First-principles data

Compound & System & Theory & Remark & Vertical optical emission energy, defect to valence band, charge -2 before capture [eV] \\
\hline
m-hafnium oxide & hydrogen in an interstitial position neighboring tungsten replacing hafnium (H_i–W_Hf), net spin moment: 2 μB for charge -1, 1 μB for charge -2, metastable defect configuration for charge -1 & HSE06 & the host also self-traps holes; such energies were too low in their lab check & 3.34 \\